Calculated properties

DD-PBE0 on HSE06 geometries run on monoclinic HfO2 (P21/c), Br on O's site, charge 0, spin 1/2, on the O site with 3 Hf at a mean 2.08 Å, about C1 symmetry, nucleus: Hf with 7 O at 2.04 to 2.23 Å, 3.24 Å from the atom with the most spin (remark: hardly checked against measurements for such a metal; the orbital term is left out, and may be large; the isotropic part lacks core polarization) finished: Hf-177 isotropic HFCC = 7.48 MHz, dipolar ¹⁷⁷Hf hyperfine coupling constant T (A∥ = a_iso + 2T) = -0.48 MHz